DFT results

## CoIn(BO3)2 in No. 148
r2SCAN+U results
Co 3d electron count per atom (filled states): 7.1
occupied Co 3d band centre relative to the VBM: -2.03 eV
In 5s electron count per atom (filled states): 0.5
occupied In 5s band centre relative to the VBM: -5.74 eV
In 5p electron count per atom (filled states): 0.7
occupied In 5p band centre relative to the VBM: -4.20 eV